Calculated properties

According to r2SCAN meta-GGA, Ba2F8Sc [C2/m] has a shortest F–F distance of 1.90 Å, a shortest Sc–F bond length of 1.99 Å and a shortest Ba–F bond length of 2.64 Å.
According to r2SCAN meta-GGA, AgBiCs2F6 [Fm-3m] has a first-order pressure coefficient of the electronic gap of -32.9 meV/GPa, a calculated V(dE_g/dV) of 1.43 eV, a calculated hydrostatic deformation potential of the lowest direct gap (dE/d ln V) of 0.49 eV and a modulus of hydrostatic compression of 43.4 GPa.